With r²SCAN+rVV10, we obtain for a surface Mo atom (bonded to 10 Mo, and to Br and Hf of the adsorbate; level with the adsorbate-free surface's top heavy atom; one of 4 alike) beside intact adsorbed HfBr4 on uncovered (110) face of molybdenum (coverage 0.89 per nm²) (remark: partly dissociated, with a bond stretched by over 18%) a shortest bond length Mo-Mo of 2.66 Å, a longest bond length Mo-Mo of 3.18 Å, a bond length Mo-Br (to the adsorbate) of 2.69 Å and a bond length Mo-Hf (to the adsorbate) of 2.74 Å.